Calculated properties

Crystal	Symmetry	Case	Theory	Remark	Result	expt.
MnCl2	Pnnm	-	r2SCAN+U	-	max. AM spin splitting 0.38 eV; average altermagnetic (AM) splitting of opposite-spin bands 0.090 eV; stabilization energy of the best altermagnetic state over the best non-altermagnetic state 13.1 meV per magnetic atom	-
NaLuPd2F8	I422	-	r2SCAN+rVV10	-	net magnetic moment μ 0.0 μB/atom	-
SrEu2HgSe4	Cmmm	-	r2SCAN+rVV10	the magnetic order is undecided	largest atomic magnetic moment 6.77 Bohr magnetons; net magnetization 0.72 T; modulus of the electron spin polarization P(EF) 82 %; energetic preference for ferromagnetism over the lowest-lying alternative ordering 0.0 meV per magnetic atom	-
NaAsS2	P21/c	-	r2SCAN+rVV10	-	E_form -0.7 eV atom⁻¹	-
NaLi3S2	P21/m	-	r2SCAN+rVV10	-	calculated E_gap 4.4 eV	-
In3AlH2Te4	P2/m	-	DFT (r2SCAN)	-	volume 30 Å3/atom	-
AcMnGe	I41md	-	DFT (r2SCAN)	-	E_form -0.6 eV atom⁻¹	-
La2Te3	R-3c	-	hybrid DFT (HSE06)	-	calculated E_gap 1.5 eV	La2Te3 (I-43d): band gap 1.4 eV
ThGeF8	Cmcm	-	r2SCAN+rVV10	-	density 5.60 g cm⁻³; E_hull (compound itself excluded from the hull) -28 meV/atom; cohesive energy 5.29 eV atom⁻¹	-
Ge	P-6m2	no spin	DFT (r2SCAN)	-	density 5.25 g cm⁻³; cohesive energy 3.72 eV atom⁻¹; density of states at the Fermi level 0.134 per eV per atom	Ge (diamond, Fd-3m): density 5.327 g/cm³ (298 K), cohesive energy 3.85 eV per atom (0 K)
alpha-LiNbWO6	-	-	DFT (r2SCAN)	-	calculated minimum direct energy gap 2.92 eV	-
Li7Co3O10	C2/m	-	r2SCAN+U	-	volume 8 Å3/atom	-